First-principles data

Ba$_{2}$Mg$_{2}$GeN$_{4}$ (Ibam), temperature: 300, bands: hse06, carriers: electrons, doping: 19; strained cells' stresses (r2SCAN); longitudinal (P-wave) modulus fed into AMSET 146 GPa
NaReO4 (I41/a); r²SCAN; average effective mass of the heavier carrier 4.48 m_e; average effective mass m* of the heavier charge carrier relative to that of the lighter one 1.47
CdZnOF$_{2}$ (R3m); rev-vdW-DF2; average volume per atom 14.0 Å³ per atom
Rb2LiGaF6 (R-3m); r²SCAN (remark: without LO-TO splitting); top zone-centre optical mode 543 cm-1
Ti3CrNiH5 (Imm2); r²SCAN; ΔH$_{f}$ -0.32 eV/atom
BaMg2F6 (Fm-3m); r2SCAN+rVV10; min ω$_{opt}$(Γ) 97 cm-1; maximum phonon frequency ω$_{max}$ at Γ (with NAC) 583 cm-1
HgInAlS4 (I-4); the Wannier-Mott model (on r2SCAN's masses and permittivity) (remark: by the Wannier-Mott model); theoretical electron–hole binding energy counted in the optical gap E$_{opt}$ 0.07 eV
NaSrSb (P-62m); GGA-PBE; ρ 3.98 g cm⁻³; formation energy ΔE$_{cp}$ relative to the most competing phases -77 meV per atom; E$_{coh}$ 2.64 eV/atom
Ti$_{2}$GaC MAX phase (P6$_{3}$/mmc); GGA-PBEsol; total magnetic moment per atom 0.00 μ_B/atom
YHCl (P4/nmm); r2SCAN+rVV10; transparency bandwidth above the lowest plasmon energy 0.00 eV; hyperbolic bandwidth 0.36 eV; metric chroma (C*) 33; L* 68; CIE a* -7; color coordinate b* 32
KMo3O9 (C2/m); r2SCAN+rVV10; maximum-to-median ratio of the three principal plasma frequencies 4.4
Au$_{2}$BrCl (Cmm2); r2SCAN+rVV10; average volume per atom 26.0 Å³ per atom